First-principles data

compound  symmetry  case  functional  remark  substitutional energy [eV]
K2TcF6  P-3  Ba_K, sublattice concentration 1/6  OFR2  doubtful: it includes the strain energy of another functional's geometry  -2.83
Cu2InGaTe4  I-42m  Ge_Ga, sublattice concentration 1/4  PET-MAD-S 1.6 (machine-learned potential)  -  1.29